formula & symmetry & case & functional & remark & work function [eV] \\
\hline
ZrTa2NbN4 & P-6m2 & (11-20) surface, 6.0 Å film & hybrid DFT (HSE06) & - & 3.9 \\
Zr2Al3 (110) surface & No. 83 & thickness t = 14.0 Å & DFT-PBEsol & - & 3.7 \\
SrCa3Rh (001) surface & No. 2 & thickness t = 21.1 Å & r²SCAN+SOC & - & 2.6 \\
Ti2SnN & R3m & (11-20) surface, 9.2 Å film & DFT (r2SCAN) & - & 3.7 \\
La5Cu4Zn (110) surface & No. 123 & thickness t = 7.6 Å & DFT-PBEsol & - & 3.0 \\
Zn2InAl2 & I4/mmm & (100) surface, 9.9 Å film & DFT (LDA) & - & 4.6 \\
Rh2AgGa2 & P4/mbm & (100) surface, 3.5 Å film & r²SCAN+D3(BJ)-ATM & - & 4.2 \\
BaPdP & - & (11-20) film, about 8 Å thick (on the ordered crystal's own axes), with Sr for the outermost Ba & DFT-PBEsol & - & 3.6 \\
Sc5CoNi4 & P4/mmm & (110) surface, 4.4 Å film & HISS & doubtful & 3.4 \\
W2Pt3Pd (110) surface & No. 25 & thickness t = 6.8 Å & mBEEF & - & 5.3 \\
MnNi2Ga3 (110) surface & No. 123 & thickness t = 5.8 Å & DFT (r2SCAN) & - & 4.6 \\
BaZnGa & P63/mmc & (11-20) surface, 4.4 Å film & DFT-PBEsol & - & 2.9 \\